Computed values

Ba6Br3PSb2 (C2/m, monoclinic)
functional: r²SCAN+rVV10
antimony electric field gradient (V_zz): 5.40 ×10²¹ V/m²
EFG asymmetry (Sb): 0.02
abs(C_Q) for Sb: 70.8 MHz
maximum antimony nuclear quadrupole resonance (NQR) frequency: 21.3 MHz
phosphorus electric field gradient (V_zz): 1.30 ×10²¹ V/m²
EFG asymmetry (P): 0.09

C22H26O6S (Amm2, orthorhombic)
functional: r²SCAN+rVV10
sulfur electric field gradient (V_zz): -0.86 ×10²¹ V/m²
EFG asymmetry (S): 0.85
abs(C_Q) for S: 1.45 MHz
maximum sulfur nuclear quadrupole resonance (NQR) frequency: 0.806 MHz